[DFT (r2SCAN)] Sc2Pt3Si5 (Ibam): Sc 3d projected DOS at the Fermi level (states/eV per Sc atom) = 0.44, Pt 5d projected DOS at the Fermi level (states/eV per Pt atom) = 0.13, Si 3p projected DOS at the Fermi level (states/eV per Si atom) = 0.17
[DFT (r2SCAN)] intermetallic LaPd2Bi (P6_3/mmc): La 5d projected DOS at the Fermi level (states/eV per La atom) = 0.52, La 4f projected DOS at the Fermi level (states/eV per La atom) = 0.057, Pd 4d projected DOS at the Fermi level (states/eV per Pd atom) = 0.21, Bi 6s projected DOS at the Fermi level (states/eV per Bi atom) = 0.027, Bi 6p projected DOS at the Fermi level (states/eV per Bi atom) = 0.44
[DFT (r2SCAN)] Pt2Ge5 (platinum germanide) (C2/c): Pt 5d projected DOS at the Fermi level (states/eV per Pt atom) = 0.13, Ge 4s projected DOS at the Fermi level (states/eV per Ge atom) = 0.054, Ge 4p projected DOS at the Fermi level (states/eV per Ge atom) = 0.18
[DFT (r2SCAN)] Au3Sn4As (Cmmm): Au 5d projected DOS at the Fermi level (states/eV per Au atom) = 0.081, Sn 5s projected DOS at the Fermi level (states/eV per Sn atom) = 0.089, Sn 5p projected DOS at the Fermi level (states/eV per Sn atom) = 0.47, As 4s projected DOS at the Fermi level (states/eV per As atom) = 0.034, As 4p projected DOS at the Fermi level (states/eV per As atom) = 0.42
[DFT (r2SCAN)] Ca3Ag4Si2 (calcium silver silicide) (C2/m): Ca 3d projected DOS at the Fermi level (states/eV per Ca atom) = 0.38, Ag 4d projected DOS at the Fermi level (states/eV per Ag atom) = 0.089, Si 3p projected DOS at the Fermi level (states/eV per Si atom) = 1.15
[DFT (r2SCAN)] intermetallic La4NiIn (C2/c): La 5d projected DOS at the Fermi level (states/eV per La atom) = 0.78, La 4f projected DOS at the Fermi level (states/eV per La atom) = 0.085, Ni 3d projected DOS at the Fermi level (states/eV per Ni atom) = 0.29, In 5s projected DOS at the Fermi level (states/eV per In atom) = 0.031, In 5p projected DOS at the Fermi level (states/eV per In atom) = 0.46
[DFT (r2SCAN)] ZrAuGa (P-6m2): Zr 4d projected DOS at the Fermi level (states/eV per Zr atom) = 0.70, Au 5d projected DOS at the Fermi level (states/eV per Au atom) = 0.081, Ga 4s projected DOS at the Fermi level (states/eV per Ga atom) = 0.006, Ga 4p projected DOS at the Fermi level (states/eV per Ga atom) = 0.094
[DFT (r2SCAN)] Hf4SbAsP2 (P-6m2): Hf 5d projected DOS at the Fermi level (states/eV per Hf atom) = 0.36, Sb 5s projected DOS at the Fermi level (states/eV per Sb atom) = 0.007, Sb 5p projected DOS at the Fermi level (states/eV per Sb atom) = 0.037, As 4s projected DOS at the Fermi level (states/eV per As atom) = 0.004, As 4p projected DOS at the Fermi level (states/eV per As atom) = 0.028, P 3p projected DOS at the Fermi level (states/eV per P atom) = 0.023
[DFT (r2SCAN)] YCo3Si2 (yttrium cobalt silicide) (P6/mmm): Y 4d projected DOS at the Fermi level (states/eV per Y atom) = 0.23, Co 3d projected DOS at the Fermi level (states/eV per Co atom) = 0.51, Si 3p projected DOS at the Fermi level (states/eV per Si atom) = 0.19
[DFT (r2SCAN)] intermetallic ScAuAl (Pnma): Sc 3d projected DOS at the Fermi level (states/eV per Sc atom) = 0.92, Au 5d projected DOS at the Fermi level (states/eV per Au atom) = 0.072, Al 3p projected DOS at the Fermi level (states/eV per Al atom) = 0.34
[DFT (r2SCAN)] intermetallic Sr2AgHg (Amm2): Sr 4d projected DOS at the Fermi level (states/eV per Sr atom) = 0.73, Ag 4d projected DOS at the Fermi level (states/eV per Ag atom) = 0.019, Hg 5d projected DOS at the Fermi level (states/eV per Hg atom) = 0.012
[DFT (r2SCAN)] Zr2Nb2Pt (I4/mmm): Zr 4d projected DOS at the Fermi level (states/eV per Zr atom) = 0.81, Nb 4d projected DOS at the Fermi level (states/eV per Nb atom) = 0.97, Pt 5d projected DOS at the Fermi level (states/eV per Pt atom) = 0.18
[DFT (r2SCAN)] intermetallic Ca3Ag8Zn3 (Immm): Ca 3d projected DOS at the Fermi level (states/eV per Ca atom) = 0.47, Ag 4d projected DOS at the Fermi level (states/eV per Ag atom) = 0.034, Zn 3d projected DOS at the Fermi level (states/eV per Zn atom) = 0.006
[DFT (r2SCAN)] Ag2CuGaSe4 (silver copper gallium selenide) (I-4): Ag 4d projected DOS at the Fermi level (states/eV per Ag atom) = 0.45, Cu 3d projected DOS at the Fermi level (states/eV per Cu atom) = 0.96, Ga 4s projected DOS at the Fermi level (states/eV per Ga atom) = 0.012, Ga 4p projected DOS at the Fermi level (states/eV per Ga atom) = 0.054, Se 4p projected DOS at the Fermi level (states/eV per Se atom) = 1.15
[DFT (r2SCAN)] Fe3ZnSb8 (iron zinc antimonide) (P2/m): Fe 3d projected DOS at the Fermi level (states/eV per Fe atom) = 0.60, Zn 3d projected DOS at the Fermi level (states/eV per Zn atom) = 0.019, Sb 5s projected DOS at the Fermi level (states/eV per Sb atom) = 0.021, Sb 5p projected DOS at the Fermi level (states/eV per Sb atom) = 0.22
[DFT (r2SCAN)] MgMn5S8 (magnesium manganese sulfide) (I-4m2): Mn 3d projected DOS at the Fermi level (states/eV per Mn atom) = 0.34, S 3p projected DOS at the Fermi level (states/eV per S atom) = 0.31
[DFT (r2SCAN)] V10Ge6N (P-31m): V 3d projected DOS at the Fermi level (states/eV per V atom) = 1.07, Ge 4s projected DOS at the Fermi level (states/eV per Ge atom) = 0.008, Ge 4p projected DOS at the Fermi level (states/eV per Ge atom) = 0.082, N 2p projected DOS at the Fermi level (states/eV per N atom) = 0.026
[DFT (r2SCAN)] intermetallic Sc3MnGa5 (Amm2): Sc 3d projected DOS at the Fermi level (states/eV per Sc atom) = 0.86, Mn 3d projected DOS at the Fermi level (states/eV per Mn atom) = 1.14, Ga 4s projected DOS at the Fermi level (states/eV per Ga atom) = 0.029, Ga 4p projected DOS at the Fermi level (states/eV per Ga atom) = 0.18
[r2SCAN+rVV10] La6BiAs3P2 (C2/m): La 5d projected DOS at the Fermi level (states/eV per La atom) = 0.050, La 4f projected DOS at the Fermi level (states/eV per La atom) = 0.009, Bi 6s projected DOS at the Fermi level (states/eV per Bi atom) = 0.00, Bi 6p projected DOS at the Fermi level (states/eV per Bi atom) = 0.11, As 4s projected DOS at the Fermi level (states/eV per As atom) = 0.00, As 4p projected DOS at the Fermi level (states/eV per As atom) = 0.031
[r2SCAN+U] Sr2MgFeO6 (strontium magnesium iron oxide) (Fm-3m): Sr 4d projected DOS at the Fermi level (states/eV per Sr atom) = 0.031, Fe 3d projected DOS at the Fermi level (states/eV per Fe atom) = 0.013, O 2p projected DOS at the Fermi level (states/eV per O atom) = 0.42
[DFT (r2SCAN)] intermetallic Ag2Zn3Al4 (P3m1): Ag 4d projected DOS at the Fermi level (states/eV per Ag atom) = 0.045, Zn 3d projected DOS at the Fermi level (states/eV per Zn atom) = 0.009, Al 3p projected DOS at the Fermi level (states/eV per Al atom) = 0.26
[DFT (r2SCAN)] intermetallic ScPt2Al2 (P2_1/m): Sc 3d projected DOS at the Fermi level (states/eV per Sc atom) = 0.47, Pt 5d projected DOS at the Fermi level (states/eV per Pt atom) = 0.13, Al 3p projected DOS at the Fermi level (states/eV per Al atom) = 0.22
[r2SCAN+rVV10] Ba2Sn2As2P (C2/m): Ba 5d projected DOS at the Fermi level (states/eV per Ba atom) = 0.067, Sn 5s projected DOS at the Fermi level (states/eV per Sn atom) = 0.082, Sn 5p projected DOS at the Fermi level (states/eV per Sn atom) = 0.10, As 4s projected DOS at the Fermi level (states/eV per As atom) = 0.003, As 4p projected DOS at the Fermi level (states/eV per As atom) = 0.20, P 3p projected DOS at the Fermi level (states/eV per P atom) = 0.21
[r2SCAN+rVV10] SrSn2Sb (strontium tin antimonide) (P4/mmm): Sr 4d projected DOS at the Fermi level (states/eV per Sr atom) = 0.33, Sn 5s projected DOS at the Fermi level (states/eV per Sn atom) = 0.063, Sn 5p projected DOS at the Fermi level (states/eV per Sn atom) = 0.59, Sb 5s projected DOS at the Fermi level (states/eV per Sb atom) = 0.061, Sb 5p projected DOS at the Fermi level (states/eV per Sb atom) = 0.38
[DFT (r2SCAN)] intermetallic Au6ZnAl (P-6m2): Au 5d projected DOS at the Fermi level (states/eV per Au atom) = 0.088, Zn 3d projected DOS at the Fermi level (states/eV per Zn atom) = 0.004, Al 3p projected DOS at the Fermi level (states/eV per Al atom) = 0.40
[DFT (r2SCAN)] intermetallic Rh5IrIn6 (P2/m): Rh 4d projected DOS at the Fermi level (states/eV per Rh atom) = 0.44, Ir 5d projected DOS at the Fermi level (states/eV per Ir atom) = 0.38, In 5s projected DOS at the Fermi level (states/eV per In atom) = 0.020, In 5p projected DOS at the Fermi level (states/eV per In atom) = 0.15
[DFT (r2SCAN)] ScMn6Sn4Ge2 (scandium manganese tin germanide) (P6/mmm): Sc 3d projected DOS at the Fermi level (states/eV per Sc atom) = 1.07, Mn 3d projected DOS at the Fermi level (states/eV per Mn atom) = 0.68, Sn 5s projected DOS at the Fermi level (states/eV per Sn atom) = 0.037, Sn 5p projected DOS at the Fermi level (states/eV per Sn atom) = 0.26, Ge 4s projected DOS at the Fermi level (states/eV per Ge atom) = 0.026, Ge 4p projected DOS at the Fermi level (states/eV per Ge atom) = 0.17
[DFT (r2SCAN)] intermetallic Zr2Co2Ag (P4/mbm): Zr 4d projected DOS at the Fermi level (states/eV per Zr atom) = 0.90, Co 3d projected DOS at the Fermi level (states/eV per Co atom) = 0.41, Ag 4d projected DOS at the Fermi level (states/eV per Ag atom) = 0.056
[DFT (r2SCAN)] intermetallic Sc3Al5 (Cmcm): Sc 3d projected DOS at the Fermi level (states/eV per Sc atom) = 0.79, Al 3p projected DOS at the Fermi level (states/eV per Al atom) = 0.26
[DFT (r2SCAN)] intermetallic HfAuZn2 (Cmcm): Hf 5d projected DOS at the Fermi level (states/eV per Hf atom) = 1.51, Au 5d projected DOS at the Fermi level (states/eV per Au atom) = 0.11, Zn 3d projected DOS at the Fermi level (states/eV per Zn atom) = 0.018
[r2SCAN+rVV10] La3SbTe2 (Immm): La 5d projected DOS at the Fermi level (states/eV per La atom) = 0.75, La 4f projected DOS at the Fermi level (states/eV per La atom) = 0.16, Sb 5s projected DOS at the Fermi level (states/eV per Sb atom) = 0.003, Sb 5p projected DOS at the Fermi level (states/eV per Sb atom) = 0.085, Te 5s projected DOS at the Fermi level (states/eV per Te atom) = 0.003, Te 5p projected DOS at the Fermi level (states/eV per Te atom) = 0.063
[DFT (r2SCAN)] SrRuOsP2 (I-4m2): Sr 4d projected DOS at the Fermi level (states/eV per Sr atom) = 0.14, Ru 4d projected DOS at the Fermi level (states/eV per Ru atom) = 0.46, Os 5d projected DOS at the Fermi level (states/eV per Os atom) = 0.42, P 3p projected DOS at the Fermi level (states/eV per P atom) = 0.20